- rhombohedral Pb2SnTiO6 (#160): PBEsol (remark: without LO-TO splitting) top optical phonon 774 cm-1